| Crystal | Symmetry | Case | Theory | Remark | Result |
|---|---|---|---|---|---|
| Sr2RuSnO6 | P4/mmm | external pressure of 4 GPa | PBE | not the ground state | D(E) averaged from about 0.2 eV below to about 0.2 eV above EF 0.309 states/eV per atom |
| Cd5ZnS5Se | P2 | -1.5% uniaxial strain along [001] | r²SCAN | - | cell volume per atom 24.8 A^3/atom |